Calculated properties

Within GGA-PBEsol, a nanosheet of hafnium zirconium tin selenide (HfZrSn2Se8) is found to have a mixing energy relative to isostructural ZrSnSe4 and HfSnSe4 sheets of 0.121 meV/atom.